Formula; Symmetry; Case; Theory; Remark; Calculated band gap in the photodiode [eV]
CaGa₂Si₂As₂; R3̄m, #166; wavelength: 850, thickness: 1000, diameter: 20, bias: 1, gap: HSE06, bands: hse06; HSE06, with r2SCAN's spin-orbit correction; -; 0.72
wurtzite ZnTe; P63mc; wavelength: 355, thickness: 2000, diameter: 50, bias: 3, gap: HSE06, bands: semilocal; HSE06, with r2SCAN's spin-orbit correction; -; 2.18
HfMo2O8; Pmn21; wavelength: 213, thickness: 1000, diameter: 30, bias: 2, gap: HSE06, bands: semilocal; HSE06, with r2SCAN's spin-orbit correction; -; 4.77
Ga₄Se₃S; P6₃/mmc, #194; wavelength: 405, thickness: 500, diameter: 20, bias: 1.2, gap: HSE06, bands: semilocal; HSE06, with r2SCAN's spin-orbit correction; -; 1.97
Te₄Se; P3₁21, #152; wavelength: 1000, thickness: 600, diameter: 5, bias: 1.2, gap: HSE06, bands: hse06; HSE06, with r2SCAN's spin-orbit correction; -; 0.62
MgGe₂As₂Se₂; R3̄m, #166; wavelength: 850, thickness: 1500, diameter: 30, bias: 3, gap: HSE06, bands: hse06; HSE06, with r2SCAN's spin-orbit correction; -; 0.96
PdPS; Pbcn; -; HSE06, with r2SCAN's spin-orbit correction; -; 1.80
InSbSe; P2/m, #10; wavelength: 980, thickness: 1000, diameter: 20, bias: 1, gap: HSE06, bands: semilocal; HSE06, with r2SCAN's spin-orbit correction; -; 0.43
B-vanadium pentoxide; C2/c, #15; wavelength: 248, thickness: 2000, diameter: 80, bias: 5, gap: HSE06, bands: semilocal; HSE06, without spin-orbit coupling; -; 2.64
ZnGaAlGeAs₄; I4̄, #82; wavelength: 630, thickness: 500, diameter: 5, bias: 0, gap: HSE06, bands: semilocal; HSE06, with r2SCAN's spin-orbit correction; -; 1.13
molybdenum trioxide; P2₁, #4; wavelength: 355, thickness: 2000, diameter: 50, bias: 3, gap: HSE06, bands: semilocal; HSE06, with r2SCAN's spin-orbit correction; -; 2.81
PbGa₂O₅; C2/c, #15; wavelength: 355, thickness: 2000, diameter: 80, bias: 5, gap: HSE06, bands: semilocal, shift: 0.54; HSE06, with r2SCAN's spin-orbit correction and a shift set by hand; with an input set by hand; 2.95